When the reaction GaBr* + 2 F* → Ga vacancy + GaF2Br(g) at a top Ga atom (originally bonded to 6 F) on GaF₃(011̄2) (6-fold coordinated site) (2.01 nm^2 surface supercell) is calculated with r2SCAN+rVV10 (remark: not checked against measurements), the desorption energy of the etch product is 4.42 eV. When a Ru interstitial (Ruᵢ) in θ-Al₂O₃ (space group C2/m, #12) (in the energetically most favorable arrangement on its migration route) is calculated with PBEsol (remark: the supercell may bias an open shell's anisotropy; not checked against measurements), the lowest principal value of the elastic dipole (positive if it expands the crystal) (charge +1, Fermi level at the valence band top) is 4.0 eV, the middle principal value of the elastic dipole (positive if it expands the crystal) (charge +1, Fermi level at the valence band top) is 18.3 eV and the highest principal value of the elastic dipole (positive if it expands the crystal) (charge +1, Fermi level at the valence band top) is 27.9 eV. When an O atom (bonded to 2 In and 2 Zn; 2.97 Å from the defect) at an O vacancy holding one H (charge -1; as H on metal; the missing O was bonded to 3 In and 1 Ga; nearest metals In at 2.0 Å, Ga at 2.1 Å, In at 2.2 Å, In at 2.2 Å and Zn at 3.3 Å) in amorphous oxide with a metal composition of In:Ga:Zn = 3:1:2 is calculated with HSE06 on r2SCAN geometries (remark: such values missed their lab check; a learned potential made the glass; it may ionize in a larger cell; metals trap two of the electrons, and in HSE06 such forms are almost never as stable as charge +1), the quadrupole coupling C_Q of ¹⁷O is 2.57 MHz. When polar orthorhombic (Pca21) HfO2 with Y on 6.25% of the cation sites and P on 6.25% of the cation sites (stress-free, one quasi-random Hf28Y2P2O64 cell, uniform polarization reversal through the tetragonal structure) is calculated with PBEsol (remark: not checked against measurements; the tetragonal structure is distorted), the switching barrier is 32.2 meV per formula unit, the energy of the reversed state relative to the start, with the dopants left in place is -14.9 meV per formula unit and the spontaneous polarization (half the charge switched along c) is 39.8 μC/cm². We ran r2SCAN+rVV10 on the reaction O-AlMeCl* + H2 → O-AlHCl* + CH4 (co-reactant's ligand exchange; following O-H* + AlMe2Cl → O-AlMeCl* + CH4; the grafted Al is bonded to one O and one OH of the surface) on α-cristobalite SiO₂(101) surface with 4.9 single silanol groups/nm² (slab area 1.63 nm² per cell) and found that its highest occupied level of the slab (before the step, relative to vacuum) is -7.32 eV, its lowest unoccupied level of the slab (before the step, relative to vacuum) is -1.82 eV and its change in the cell's outward dipole (at the transition state, from the surface before the step) is 0.20 e Å. When SiH₃ on Ni/Si-terminated NiSi(111) with 1.7 preadsorbed CH₂CHCH₂ per nm² (cell cross-section 1.16 nm^2) is calculated with RPBE//rev-vdW-DF2 (remark: the same calculation in rev-vdW-DF2 missed its lab check on clean surfaces), the formation energy (against SiH4(g) and H2(g)) is -0.48 eV and the change in adsorption energy from the clean surface (positive if weaker) is 0.05 eV. We ran r²SCAN on substitutional Ru on Si sites at the (113) twin boundary of C54-TiSi₂ (on the Si site 1.8 Å from the boundary plane, 1 solute atom per 0.72 nm², a < b < c setting) (remark: not checked against measurements) and found that its segregation energy from a substitutional site in bulk TiSi2 (negative if bound) is -1.09 eV. We ran DD-r2SCAN on Ca on the Hf site complexed with a vacant O site (CaHf–VO) in monoclinic HfO₂ (space group P2₁/c, #14) (oxygen site having 3 hafnium neighbours, mean distance 2.08 Å, excess of spin-up over spin-down worth 0 μB at charge +2 and 1 μB at charge +1, charge +2 relaxed to a metastable form) (remark: may be a broken-symmetry spin state; one charge is never the lowest (negative U); the host also self-traps holes; from an extrapolated curve; such barriers missed their lab check, and real ones can be far lower) and found that its classical capture barrier from the configuration-coordinate curves (hole capture at charge +1) is 0.05 eV and its Marcus capture barrier (hole capture at charge +1) is 0.06 eV. When the band of the Mo-Cl stretch of Cl bonded to Mo (one mode per cell) at the reacting site after the step MoO2Cl2 → MoO2Cl* + Cl* on bare W(110) (1.1 nm² cell) is calculated with rev-vdW-DF2 (remark: the product may have lower forms), the mean length of the stretching bonds is 2.295 Å. We ran r2SCAN on HSE06 geometries on Mg on the Si site complexed with P on the Si site (MgSi–PSi) in beta-Si₃N₄ (charge +1, spin 1, about C1 symmetry, nucleus: Mg with 4 N at 1.91 to 1.98 Å, part of the defect, 1.98 Å from the atom with the most spin) and found that its quadrupole coupling eQVzz/h of ²⁵Mg is 4.40 MHz and its net spin on the atom (in its Voronoi cell) is -0.004 electrons. We ran HSE06 (partly with r2SCAN force constants) + T-matrix and Boltzmann transport on interstitial Mg in ZnInGaO4 (space group R3m) (ordered model, charge +2, no free-carrier scattering, 1e20 defects/cm³) (remark: the same calculation in r2SCAN missed its lab check on dopants that give free carriers; the defect's scattering is probably a little low; the real, disordered material conducts heat much less well) and found that its mean phonon-defect scattering rate (0.5 THz) is 0.028 ns⁻¹, its mean phonon-defect scattering rate (1 THz) is 0.46 ns⁻¹, its mean phonon-defect scattering rate (1.5 THz) is 3.1 ns⁻¹ and its mean phonon-defect scattering rate (2 THz) is 9.4 ns⁻¹. We ran HSE06 on Si on the Al site complexed with Ti on the Al site (SiAl–TiAl) in wurtzite AlN (space group P6₃mc, #186) (charge +1, spin 1/2, about C1 symmetry, nucleus: Al with 4 N at 1.88 to 1.89 Å, 3.14 Å from the atom with the most spin) and found that its quadrupole coupling eQVzz/h of ²⁷Al is -1.79 MHz, its field-gradient asymmetry η is 0.58, its net spin on the atom (in its Voronoi cell) is 0.003 electrons, its net s spin on the atom (in its PAW sphere) is 0.001 electrons and its net p spin on the atom (in its PAW sphere) is 0.001 electrons. When Sr on the Zn site (SrZn) in zincite (ZnO) (neutral charge state) is calculated with PBEsol (partly with r2SCAN force constants) + T-matrix (remark: not checked against measurements), the lowest resonant phonon-scattering frequency (sharp or broad, from the scattering phase shifts) is 1.8 THz. When the dissociation of adsorbed CH₃OH into CH₃O* and H* on Rh(211) bearing 1.7 hexafluoroacetylacetonate per nm² (1.78 nm² cell, hfac: hexafluoroacetylacetonate) is calculated with optB88-vdW//rev-vdW-DF2 (remark: the same calculation in rev-vdW-DF2 missed its lab check on clean surfaces' barriers; the layer has a lower arrangement that the search missed; the search may have missed a lower arrangement of the layer; any barrier to entering the layer is left out), the energy of the transition state relative to the gas-phase reactant is -0.22 eV. When a surface Ta atom (bonded to 10 Ta, and to O of the adsorbate; 0.2 Å above the adsorbate-free surface's top heavy atom; one of 2 alike) beside intact adsorbed acetylacetone (enol) on clean Ta(110) (adsorbed at a surface density of 0.81 × 10¹⁴ per cm²) is calculated with PBEsol ΔSCF on r2SCAN+rVV10 geometries (remark: its lab check passed, but had no case like this), the core-level Ta 4f7/2 binding energy (from the Fermi level, calibrated to one measured line) is 22.24 eV and the core-level Ta 4f7/2 binding-energy shift (relative to the substrate's own line) is 0.68 eV. We ran HSE06 on Nb on the Zr site complexed with a F interstitial (Nb_{Zr}–Fᵢ) in monoclinic ZrO₂ (space group P2₁/c, #14) (charge +1, spin 1/2, about C1 symmetry, nucleus: O with 1 F at 2.11 Å, 3 Zr at 2.20 to 2.25 Å and 1 O at 2.25 Å, with the most spin) (remark: a lower, rearranged state exists) and found that its net p spin on the atom (in its PAW sphere) is 0.627 electrons.